Computed values

## Sc2CoSi2 [C2/m]
DFT-PBEsol results
density ρ: 4.35 g/cm^3
energy relative to competing phases: 4 meV/atom
D(E$_{F}$): 0.71 per eV per atom